Simulation summary

the (111) diamond surface with 2/3 ML F and 1/3 ML H coverage at a strain of −1.5% was studied in DFT-PBEsol (remark: counted from the hydrogen-terminated face), where its surface stress increment equals -1.24 N/m.
Within DFT-PBEsol, Si-face 3C-SiC(111) with mixed Br/H/OLi termination (1/3 ML each) under −2.3% strain (remark: counted from the hydrogen-terminated face) is found to have a surface stress increment of -1.02 N/m.
Si(111) with mixed Br/CH3/H termination (1/3 ML each) under −2% strain was studied in VASP (PBE) (remark: counted from the hydrogen-terminated face), where its surface stress increment equals -0.0310 N/m.
Si(111) functionalized with 1/3 ML each of CH3, Cl and SiH3 under −1% strain was studied in DFT-PBEsol (remark: counted from the hydrogen-terminated face), where its surface stress increment equals -0.358 N/m.
C-face 3C-SiC(111) terminated with 2/3 H and 1/3 Cl was studied in DFT-PBEsol (remark: counted from the hydrogen-terminated face), where its surface stress increment equals 0.0595 N/m.
germanium (111) surface strained by −2% with bromine, fluorine and nitrogen each occupying a third of the sites was studied in our DFT code (LDA) (remark: counted from the hydrogen-terminated face), where its surface stress increment equals 4.02 N/m.
⅓ CH3 + ⅓ OH + ⅓ SiH3 on Si(111) at −3% strain was studied in our DFT code (LDA) (remark: counted from the hydrogen-terminated face), where its surface stress increment equals 0.142 N/m.
the Si(111) surface with 2/3 ML of H and 1/3 ML of Br at a strain of −3% was studied in DFT-PBEsol (remark: counted from the hydrogen-terminated face), where its surface stress increment equals 0.0787 N/m.
Within our DFT code (LDA), Si(111) with mixed Br/Cl/NC termination (1/3 ML each) under +1% strain (remark: counted from the hydrogen-terminated face) is found to have a surface stress increment of -0.0152 N/m.
diamond (111) terminated with 2/3 H and 1/3 OH under −1% strain was studied in DFT-PBEsol (remark: counted from the hydrogen-terminated face), where its surface stress increment equals -0.318 N/m.
Within VASP (PBE), the carbon face of cubic SiC(111) functionalized with an equimolar monolayer of CN, fluorine and phosphorus (remark: counted from the hydrogen-terminated face) is found to have a surface stress increment of -4.82 N/m.
CF3-terminated Si(111) was studied in DFT-PBEsol (remark: counted from the hydrogen-terminated face), where its surface stress increment equals -5.78 N/m.
Within DFT-PBEsol, CN-terminated Si-face 3C-SiC(111) under +1% strain (remark: counted from the hydrogen-terminated face) is found to have a surface stress increment of -2.32 N/m.
the Si-polar (111) surface of zinc-blende SiC at −3% applied strain with CN at two-thirds of the sites and arsenic at the rest was studied in our DFT code (LDA) (remark: counted from the hydrogen-terminated face), where its surface stress increment equals -1.44 N/m.
⅔ H + ⅓ OLi on the C face of 3C-SiC(111) at −1% strain was studied in VASP (PBE) (remark: counted from the hydrogen-terminated face), where its surface stress increment equals 0.771 N/m.
Within DFT-PBEsol, the Ge(111) surface with 2/3 ML CF3 and 1/3 ML As (remark: counted from the hydrogen-terminated face) is found to have a surface stress increment of 0.392 N/m.
Within our DFT code (LDA), Ge(111) with mixed Br/N/OH termination (1/3 ML each) under +2.5% strain (remark: counted from the hydrogen-terminated face) is found to have a surface stress increment of 2.80 N/m.